DFT results

DFT (r2SCAN) gives F8 K1 Rb2 Sn1 in P2/m a total magnetic moment per atom of 0.08 μB/atom. DFT (r2SCAN) predicts that ordered Ca4As0.5P2.5 in I-4 has an enthalpy of formation of -1.28 eV per atom. r²SCAN+rVV10 shifted to the HSE06 gap predicts that YPSe3S in P-1 has a theoretical absorption onset relative to the band gap of 0.25 eV, a direct absorption edge (α = 10 μm⁻¹) of 3.18 eV, a linear absorption coefficient (direct transitions, 589 nm) of 0.00 per μm and an ideal solar cell efficiency for a 0.5 μm thick absorber with direct absorption only of 10.1 %. DFT (r2SCAN) gives Ni3S4 in Fd-3m a Bader volume averaged over Ni sites of 10.3 Å³ and a Bader volume averaged over S sites of 18.4 Å³. DFT (r2SCAN) predicts that Mn4 Pt1 Zr5 in P4/mmm has a volume of 18.8 Å³/atom. DFT (r2SCAN) gives Ac1 N4 Rb2 Re1 in Pmn21 a m*h,a of 2.3 m_e, a hole effective mass along c of 3.2 m_e and an effective hole mass parallel to b of 3.3 m_e. r²SCAN+U+rVV10 gives I4 Na1 V1 in P-1 an enthalpy of formation of -0.84 eV per atom. DFT (r2SCAN) predicts that Ir1 Pd1 Ta2 in P4/mmm has a Bader volume averaged over Ta sites of 13.8 Å³, a Bader volume averaged over Ir sites of 18.4 Å³ and a Bader volume averaged over Pd sites of 17.9 Å³. DFT (r2SCAN) gives Ba2 Ga5 Zn3 in P-4m2 a compression modulus of 52 GPa. r²SCAN shifted to the HSE06 gap predicts that As3 Hf1 Na5 in P21/c has a theoretical absorption onset relative to the band gap of 0.20 eV, a direct absorption edge (α = 10 μm⁻¹) of 2.69 eV, a linear absorption coefficient (direct transitions, 589 nm) of 2.4 per μm and an ideal solar cell efficiency for a 0.5 μm thick absorber with direct absorption only of 21.8 %. r²SCAN+SOC predicts that Sr2AuP in Fm-3m has a SOC-corrected r2SCAN band gap of 0.75 eV. DFT (r2SCAN) predicts that F6 In1 Sn1 in Fm-3m has a real part of the relative permittivity at 633 nm of 0.33 and an imaginary part of the relative permittivity at 633 nm of 1.6.